Simulation summary

amorphous InGaZnO4 cooled from the melt at 270 K/ps, In atom (with a share of the trapped electrons; neighbours O at 2.14, 2.24, 2.25 and 2.48 Å; nearest metal In at 2.86 Å; 1.78 Å from the defect) at an O vacancy holding one H (charge -1; as H on metal; the missing O was bonded to 2 In and 1 Ga; nearest metals In at 1.8 Å, Ga at 2.1 Å, In at 2.4 Å, In at 3.5 Å and Ga at 3.5 Å) by r²SCAN (remark: not checked against measurements; a learned potential made the glass; it may ionize in a larger cell; metals trap two of the electrons, and in HSE06 such forms are almost never as stable as charge +1; without the cell's charged background, about 0.2 eV higher per unit of positive charge; with the core hole its sign may differ) => initial-state indium 1s core-electron binding energy minus its mean value in the film without defects 0.05 eV, initial-state indium 1s core-electron binding energy minus that of the same atom without the defect 0.03 eV